Compound; System; Functional; Remark; Energy change on adsorption of the intact molecule (negative if bound) [eV]
bare (100) face of TiN; "bis(ethylcyclopentadienyl)ruthenium adsorbed on a full inhibitor layer of butanal (bound by butanal → C4H7O* + ½ H2; 5.6 per nm²), slab cell with a surface area of 1.78 nm²"; optB88-vdW//r2SCAN+rVV10; not checked against measurements; -1.06
dried amorphous SiO2, with strained, exposed Si and 1.4 free OH per nm²; PCl3 adsorbed, 1.45 nm² cell; optB88-vdW//r2SCAN+rVV10; "not checked against measurements; one patch of a glass that a learned potential made; the slab has a lower form"; -0.76
bare (0001) face of ruthenium; "methoxo(methyl)bis(methylcyclopentadienyl)hafnium adsorbed on a full inhibitor layer of pyridine (bound by pyridine → pyridine*; 2.5 per nm²), slab cell with a surface area of 1.57 nm²"; r2SCAN+rVV10; not checked against measurements; -0.92
(0001) surface of β-Si3N4 with 6.0 OH and 6.0 NH groups per square nanometre; aniline adsorbed, slab cell with a surface area of 1.50 nm²; ωB97M-V//r2SCAN+rVV10; "not checked against measurements; the slab has a lower form"; -0.80
a-Al2O3 with an OH site density of 7.2 sites/nm²; "tetrakis(dimethylamido)hafnium adsorbed on a full inhibitor layer of ethanol (bound by EtOH + OH* → C2H5O* + H2O; 5.4 per nm²), slab cell with a surface area of 1.11 nm²"; HSE06-D3(BJ)//r2SCAN+rVV10; "not checked against measurements; one patch of a glass that a learned potential made; the slab has a lower form"; -0.80
bare W(110); "SiH2I2 adsorbed on a full inhibitor layer of aniline (bound by aniline → C6H6N* + ½ H2; 2.0 per nm²), 1.48 nm² cell"; optB88-vdW//r2SCAN+rVV10; not checked against measurements; -2.83
bare (111) face of copper; "tetrakis(tert-butoxo)hafnium adsorbed on a full inhibitor layer of butylphosphonic acid (bound by BuPO3H2 → PC4H10O3* + ½ H2; 5.4 per nm²), less one molecule per cell,, slab cell with a surface area of 1.48 nm²"; rev-vdW-DF2//r2SCAN+rVV10; "not checked against measurements; the reference layer relaxed to a lower form"; -0.66